{"compound": "reaction MoH2Cp2* → MoH2(cyclo[CCHCHCHCH])(Cp)* + H* on Mo(110) precovered with 4.6 NH per nm²", "system": "slab cell with a surface area of 1.75 nm²", "method": "r²SCAN+rVV10//rev-vdW-DF2", "remark": "the same calculation in rev-vdW-DF2 missed its lab check on clean surfaces' barriers; the clean surface's value is doubtful", "ΔΔE_TS (covered − clean, each vs. gas phase) [eV]": 1.04}
{"compound": "reaction Ti(CH3)2Cp2* → Ti(cyclo[CCHCHCHCH])(CH3)2(Cp)* + H* on Si-terminated C54-TiSi2(111) precovered with 17.6 Ti per nm²", "system": "slab cell with a surface area of 1.82 nm²", "method": "RPBE//rev-vdW-DF2", "remark": "the program warned about an electronic state; the barrier may be too low, as DFT didn't follow the whole path; the clean surface was searched harder than the layer; it binds differently on the clean surface", "ΔΔE_TS (covered − clean, each vs. gas phase) [eV]": -2.57}
{"compound": "the reaction Cu(dmap)2* → Cu(CH3N(CH3)CH2CH(CH2)O)(dmap)* + H* on Al-terminated θ-CuAl2(001) precovered with 5.5 CH3 per nm²", "system": "1.83 nm² cell, dmap: 1-dimethylamino-2-propoxide", "method": "optB88-vdW//rev-vdW-DF2", "remark": "the same calculation in rev-vdW-DF2 missed its lab check on clean surfaces' barriers; the surface itself rearranges; the layer rearranges into a higher form than its reference, and a lower one may exist; it binds differently on the clean surface", "ΔΔE_TS (covered − clean, each vs. gas phase) [eV]": 0.90}
{"compound": "the reaction Ru(PhEt)(chd)* → Ru(PhEt)* + chd* on Ru(0001) precovered with 7.5 NH per nm²", "system": "1.59 nm² cell, PhEt: ethylbenzene, chd: 1,3-cyclohexadiene", "method": "r²SCAN+rVV10//rev-vdW-DF2", "remark": "the same calculation in rev-vdW-DF2 missed its lab check on clean surfaces' barriers; the clean surface's value is doubtful; DFT didn't follow the whole path; it binds differently on the clean surface", "ΔΔE_TS (covered − clean, each vs. gas phase) [eV]": 1.49}
{"compound": "reaction Rh(CH3C(O)CHC(CH2)O)(acac)* → Rh(acac)* + CH3C(O)CHC(CH2)O* on Rh(111) precovered with 2.5 I per nm²", "system": "1.57 nm² cell, acac: acetylacetonate", "method": "optB88-vdW//rev-vdW-DF2", "remark": "the same calculation in rev-vdW-DF2 missed its lab check on clean surfaces' barriers; DFT didn't follow the whole path; the clean surface's cell may differ in width; the clean surface's value is doubtful", "ΔΔE_TS (covered − clean, each vs. gas phase) [eV]": 0.30}
{"compound": "scission of surface-bound Zn(C2H5)2 into surface-bound Zn(C2H5) and C2H5 on Ir(111) predosed with F to 11.6 atoms/nm²", "system": "slab cell with a surface area of 1.03 nm²", "method": "RPBE//rev-vdW-DF2", "remark": "a reactant or product has no intact minimum; further bonds break past the saddle; it binds differently on the clean surface", "ΔΔE_TS (covered − clean, each vs. gas phase) [eV]": -1.26}